Computed values

When the reaction MoH(EtCp)2* → Mo(EtCp)2* + H* on Mo(110) is calculated with optB88-vdW//rev-vdW-DF2 (remark: this method puts whole depositions too far uphill), the reaction energy E_rxn, non-interacting separate adsorbates is -0.21 eV.